Computed values

GaGe7Sc3TeZr6 (Pmmn)
functional: r2SCAN+rVV10
modulus of rigidity (G): 60 GPa
Young's modulus: 150 GPa